r2SCAN predicts that AlIrLa (Pnma, #62) has a B0 of 102 GPa.